compound, symmetry, case, functional, result
tetragonal PdCoTi4, #123, -, PBEsol, density of states within about 0.2 eV of the Fermi energy 0.770 states/eV per atom; spin polarisation near the Fermi level 2.14 %; Hill shear modulus 59.84 GPa; Young's modulus E in the Hill approximation 159.3 GPa; single-crystal elastic constant C11 238.7 GPa; single-crystal elastic constant C12 102.1 GPa
tetragonal GaIr2LaGe, #129, "(1 0 0) surface plane, 10.5 Å thick", r2SCAN+D3(BJ), density of states within about 0.2 eV of the Fermi energy 0.558 states/eV per atom